r2SCAN+rVV10+SOC run on AlGa5Sb6 (Pm), Te on the Sb site (Te_Sb) (site 5 of 6), substitution level 1/12 (remark: doubtful: it includes the strain energy of another functional's geometry) finished: substitution energy E_sub = 0.4 eV
rVV10 run on GaSe (P-6m2), Pb substituting for Se (site 2 of 2), 1 in 16 (remark: doubtful) finished: substitution energy E_sub = 2.4 eV